Calculated properties

With DFT-r2SCAN, we obtain for interstitial O at the (101) twin boundary in MnP-type NiSi (0.99 solute atoms per nm²) (remark: not checked against measurements; a lower structure may exist) a lowest segregation energy relative to the same kind of site in bulk NiSi (negative if bound) of -1.94 eV.